{"compound": "(110) RaSrZr2O6 surface", "space_group": "P4/mmm, #123", "method": "r²SCAN", "γ_surf [J/m2]": 1.29}
{"compound": "(011) CuInSeS surface", "space_group": "I2_12_12_1, #24", "method": "r²SCAN", "γ_surf [J/m2]": 0.46}
{"compound": "(312) SrLa2Te4 surface", "space_group": "I-42d, #122", "method": "r²SCAN+rVV10", "γ_surf [J/m2]": 0.70}
{"compound": "(001) scheelite-type CaSeO4 surface", "method": "r²SCAN+rVV10", "γ_surf [J/m2]": 0.66}
{"compound": "(311) CdCo2O4 spinel surface", "system": "ISPIN = 1", "method": "r²SCAN+U", "γ_surf [J/m2]": 1.78}
{"compound": "(101) Bi5Se5S2 surface", "space_group": "C2/m, #12", "method": "r²SCAN+rVV10", "γ_surf [J/m2]": 0.37}
{"compound": "(101) Li2Pt2Sn surface", "space_group": "P-1, #2", "method": "r²SCAN+rVV10", "γ_surf [J/m2]": 1.21}
{"compound": "L12 Cu3Au", "space_group": "Pm-3m", "system": "(221) surface", "method": "r²SCAN", "γ_surf [J/m2]": 1.48}
{"compound": "B2 ScPt", "space_group": "Pm-3m", "system": "(111) surface", "method": "GGA-PBEsol", "γ_surf [J/m2]": 1.54}
{"compound": "Sc4GeS3", "space_group": "I4/mmm", "system": "(001) surface", "method": "r²SCAN", "γ_surf [J/m2]": 0.73}
{"compound": "(11-26) CuPt-ordered In2SbAs surface", "method": "r²SCAN+rVV10", "γ_surf [J/m2]": 0.66}
{"compound": "Sr3Pt4Cd7", "space_group": "C2/m", "system": "(40-1) surface", "method": "r²SCAN", "γ_surf [J/m2]": 0.80}
{"compound": "(10-11) MgAuIn surface", "space_group": "P-62m, #189", "method": "r²SCAN", "γ_surf [J/m2]": 0.69}
{"compound": "Zr5AlPb2", "space_group": "I4/mcm", "system": "(101) surface", "method": "r²SCAN", "γ_surf [J/m2]": 1.57}
{"compound": "(010) K3TbCl6 surface", "space_group": "P2_1/c, #14", "method": "r²SCAN", "γ_surf [J/m2]": 0.21}
{"compound": "(110) Bi2WO6 surface", "space_group": "Aea2, #41", "method": "r²SCAN", "γ_surf [J/m2]": 0.65}
{"compound": "Ta12MoO33", "space_group": "C2", "system": "(110) surface", "method": "r²SCAN", "γ_surf [J/m2]": 1.06}
{"compound": "La2Sn2O7", "space_group": "Fd-3m", "system": "(331) surface", "method": "r²SCAN", "remark": "may be polar", "γ_surf [J/m2]": 1.45}
{"compound": "(101) AgGaTeSe surface", "space_group": "I2_12_12_1, #24", "method": "r²SCAN", "γ_surf [J/m2]": 0.34}
{"compound": "(110) Ca3SnTe4 surface", "space_group": "P4/mmm, #123", "method": "r²SCAN+rVV10", "γ_surf [J/m2]": 0.42}
{"compound": "Hf4GaSi", "space_group": "P4/mcc", "system": "(211) surface", "method": "r²SCAN", "γ_surf [J/m2]": 2.10}
{"compound": "(311) YRh2Si surface", "space_group": "Fm-3m, #225", "method": "r²SCAN", "remark": "perhaps lowered by a distortion", "γ_surf [J/m2]": 0.99}
{"compound": "(331) Mn7Fe surface", "space_group": "Fm-3m, #225", "method": "r²SCAN", "γ_surf [J/m2]": 1.90}
{"compound": "(001) CaLaMgTaO6 surface", "space_group": "P2_1, #4", "method": "r²SCAN", "γ_surf [J/m2]": 1.37}